{"compound": "Mg₃AuAg₂", "space_group": "P3̄m1", "system": "neutral Mg vacancy defect (VMg) (next to 7 Ag and 1 Au), supercell of 36 atoms", "method": "HISS", "density of states within about 0.4 eV of the Fermi level [states/eV per atom]": 0.239}